First-principles data

HfSiO4 (#141), (Ti_Hf–F_O) defect complex, charge -1, spin 1, about Cs symmetry, nucleus: Ti with 7 O at 2.11 to 2.36 Å, part of the defect and with the most spin by DD-PBE0 on HSE06 geometries (remark: transition-metal guests' couplings missed their lab check; much of the isotropic part may be the PAW potential's error; the orbital term is left out, and may be large) => isotropic HFCC of titanium-47 43.4 MHz
tetragonal SrTiO3 (I4/mcm), Co on Ti's site, charge -1, spin 2, about C1 symmetry, nucleus: Ti with 6 O at 1.87 to 2.06 Å, 3.88 Å from the atom with the most spin by r²SCAN on HSE06 geometries (remark: hardly checked against measurements for such a metal; the ground state is unsure; some of the distortion may be the host's own; in a test radical the isotropic part was over 25% off the all-electron value) => isotropic HFCC of titanium-47 -1.95 MHz, axial component of the ⁴⁷Ti hyperfine tensor, (A∥ − a_iso)/2 -0.28 MHz
m-HfO2, (Ti_Hf–Sn_Hf) defect complex, charge -1, spin 1/2, about C1 symmetry, nucleus: Ti with 7 O at 2.02 to 2.28 Å, part of the defect and with the most spin by PBEsol on HSE06 geometries (remark: transition-metal guests' couplings missed their lab check; much of the isotropic part may be the PAW potential's error; the orbital term is left out, and may be large) => isotropic HFCC of titanium-47 30.3 MHz
rutile (TiO2), Ir_Ti, charge +2, spin 3/2, about D2h symmetry, nucleus: Ti with 6 O at 1.86 to 2.06 Å, 3.06 Å from the atom with the most spin, mean of 2 alike by HSE06 hybrid DFT (remark: hardly checked against measurements for such a metal) => isotropic HFCC of titanium-47 -3.58 MHz, axial component of the ⁴⁷Ti hyperfine tensor, (A∥ − a_iso)/2 -0.66 MHz
rocksalt MgO, (Ti_Mg–Al_Mg) defect complex, charge 0, spin 3/2, about C2v symmetry, nucleus: Ti with 6 O at 2.23 to 2.24 Å, part of the defect and with the most spin by HSE06 hybrid DFT (remark: transition-metal guests' couplings missed their lab check; much of the isotropic part may be the PAW potential's error; the orbital term is left out, and may be large) => isotropic HFCC of titanium-47 25.9 MHz
wurtzite AlN (P63mc), Ti on Al's site, charge -1, spin 1, about C3v symmetry, nucleus: Ti with 4 N at 2.07 to 2.22 Å, part of the defect and with the most spin by DD-PBE0 on HSE06 geometries (remark: transition-metal guests' couplings missed their lab check; much of the isotropic part may be the PAW potential's error; the orbital term is left out, and may be large) => isotropic HFCC of titanium-47 31.8 MHz
monoclinic ZrO2 (P21/c), Ca on Zr's site next to Ti on Zr's site, charge -1, spin 1/2, about C1 symmetry, nucleus: Ti with 6 O at 1.84 to 2.15 Å, part of the defect, 2.83 Å from the atom with the most spin by r²SCAN on HSE06 geometries (remark: transition-metal guests' couplings missed their lab check; this charge is never the stable one; in a test radical the isotropic part was over 25% off the all-electron value) => isotropic HFCC of titanium-47 3.08 MHz, axial component of the ⁴⁷Ti hyperfine tensor, (A∥ − a_iso)/2 -0.15 MHz
beta-Si3N4 (#176), (Ti_Si–Si_N) defect complex, charge +2, spin 3/2, on the N site with 3 Si at a mean 1.74 Å, about Cs symmetry, nucleus: Ti with 5 N at 2.34 to 2.75 Å and 3 Si at 2.56 to 2.66 Å, part of the defect and with the most spin by HSE06 hybrid DFT (remark: transition-metal guests' couplings missed their lab check; the ground state is unsure; much of the isotropic part may be the PAW potential's error; the orbital term is left out, and may be large) => isotropic HFCC of titanium-47 18.2 MHz